1. rhombohedral CdZn$_4$Te$_5$ in R3m: PET-OMAD-S (machine-learned potential) (remark: without LO-TO splitting) top zone-centre optical mode 198 1/cm
2. orthorhombic MgCd$_2$Zn$_2$Te$_5$ in Imm2: SevenNet-l3i5 (machine-learned potential) (remark: without LO-TO splitting) top zone-centre optical mode 247 1/cm
3. Li2ZnGeO4 in C2/m: rigid-ion Morse (force field) (remark: without LO-TO splitting) top zone-centre optical mode 820 1/cm
4. tetragonal Mg$_4$ZnO$_5$ in I4/mmm: MACE-MPA-0+D3(BJ) (machine-learned potential) (remark: without LO-TO splitting) top zone-centre optical mode 577 1/cm
5. tetragonal TaRuCoAl in P4mm: MACE-MPA-0 (machine-learned potential) (remark: without LO-TO splitting) top zone-centre optical mode 338 1/cm
6. L12 Ni$_3$Pd: MACE-MPA-0 (machine-learned potential) (remark: without LO-TO splitting) top zone-centre optical mode 241 1/cm
7. Fe2SeTe in P-6m2: PET-OMat-S (machine-learned potential) (remark: without LO-TO splitting) top zone-centre optical mode 168 1/cm
8. orthorhombic Mo$_2$AsP in Pmn2$_1$: MACE-MPA-0 (machine-learned potential) (remark: without LO-TO splitting) top zone-centre optical mode 345 1/cm
9. rhombohedral Li$_2$TaNbO$_6$ in R$\bar{3}$: MACE-MPA-0 (machine-learned potential) (remark: without LO-TO splitting) top zone-centre optical mode 883 1/cm
10. monoclinic Ti$_2$SiGe in C2/m: PET-OMat-S (machine-learned potential) (remark: without LO-TO splitting) top zone-centre optical mode 358 1/cm
11. trigonal silver aluminum telluride (AgAlTe$_2$) in P3m1: PET-MAD-S 1.6 (machine-learned potential) (remark: without LO-TO splitting) top zone-centre optical mode 360 1/cm
12. trigonal Ga$_3$PAsSb in P3m1: DFT (PBEsol) (remark: without LO-TO splitting) top zone-centre optical mode 342 1/cm
13. Mg2Ge3O8 in C2/m: rigid-ion Morse (force field) (remark: without LO-TO splitting) top zone-centre optical mode 900 1/cm
14. trigonal InBP$_2$ in P3m1: MACE-MPA-0 (machine-learned potential) (remark: without LO-TO splitting) top zone-centre optical mode 584 1/cm
15. monoclinic HfZrNbN$_3$ in P2$_1$/m: MACE-MPA-0 (machine-learned potential) (remark: without LO-TO splitting) top zone-centre optical mode 546 1/cm
16. tetragonal GaAlTeO$_6$ in P$\bar{4}$2$_1$m: SevenNet-l3i5 (machine-learned potential) (remark: without LO-TO splitting) top zone-centre optical mode 757 1/cm
17. hexagonal TiMoN$_2$ in P$\bar{6}$m2: PET-OMAD-S (machine-learned potential) (remark: without LO-TO splitting) top zone-centre optical mode 605 1/cm
18. NbSiC2 in P63mc: SevenNet-l3i5 (machine-learned potential) (remark: without LO-TO splitting) top zone-centre optical mode 718 1/cm
19. monoclinic zinc metasilicate (ZnSiO$_3$) in C2/m: MACE-MPA-0 (machine-learned potential) (remark: without LO-TO splitting) top zone-centre optical mode 868 1/cm
20. rhombohedral zinc silicon nitride (ZnSiN$_2$) in R3m: PET-OMAD-S (machine-learned potential) (remark: without LO-TO splitting) top zone-centre optical mode 1005 1/cm
21. L10 NiPd in P4/mmm: DFT (PBEsol) (remark: without LO-TO splitting) top zone-centre optical mode 257 1/cm
22. ScIn2AlN4 in Cm: PET-OMAD-S+D3(BJ) (machine-learned potential) (remark: without LO-TO splitting) top zone-centre optical mode 656 1/cm
23. rhombohedral NbSi$_3$C$_4$ in R3m: PET-MAD-S 1.6 (machine-learned potential) (remark: without LO-TO splitting) top zone-centre optical mode 854 1/cm
24. monoclinic Hf$_2$PS$_2$Cl in Pm: SevenNet-l3i5+D3(BJ) (machine-learned potential) (remark: without LO-TO splitting) top zone-centre optical mode 343 1/cm